When Ni6Be5Si4 (P-3m1) is calculated with GGA-PBEsol, the total magnetic moment per atom is 0.00 μB per atom. When Cs3AsO4 (Pnma) is calculated with r2SCAN+rVV10, the total magnetic moment per atom is 0.00 μB per atom. We ran r2SCAN+rVV10 on SnS<sub>2</sub>O<sub>6</sub>F<sub>2</sub> (P2<sub>1</sub>/c, No. 14) and found that its total magnetic moment per atom is 0.00 μB per atom. When KNdBi<sub>6</sub> (Fm-3m, No. 225) is calculated with r2SCAN+rVV10 (remark: 4f moments left out), the total magnetic moment per atom is 0.00 μB per atom. When NiPtCuGa (P4/nmm) is calculated with GGA-PBEsol, the total magnetic moment per atom is 0.00 μB per atom. When PdSeS (P212121) is calculated with r²SCAN, the total magnetic moment per atom is 0.00 μB per atom. We ran r²SCAN on Ti2Mo (P-3m1) and found that its total magnetic moment per atom is 0.00 μB per atom. We ran GGA-PBEsol on SrPd<sub>2</sub>Zn<sub>2</sub> (I4/mmm, No. 139) and found that its total magnetic moment per atom is 0.00 μB per atom.